4H-CSi (initial space group P63mc) was studied in revTPSS (remark: doubtful: it includes the strain energy of another functional's geometry), where its energy relative to the P3m1 phase equals -0.51 meV per atom.